Within RPBE//rev-vdW-DF2, H2(ads) on PhEt/Mo(110) (PhEt coverage 2.3 nm⁻²) (1.75 nm² cell, PhEt: ethylbenzene) (remark: the same calculation in rev-vdW-DF2 missed its lab check on clean surfaces; it may split as it lands; the clean surface's cell may differ in width) is found to have a change in adsorption energy from the clean surface (positive if weaker) of 0.01 eV. Ru(acac)2 on Ru(0001) with 15.7 preadsorbed Si atoms per nm² (1.59 nm² cell, acac: acetylacetonate) was studied in rev-vdW-DF2 (remark: this method missed its lab check on clean surfaces; the search may have missed a lower arrangement of the layer; it binds differently on the clean surface), where its change in adsorption energy from the clean surface (positive if weaker) equals -0.03 eV.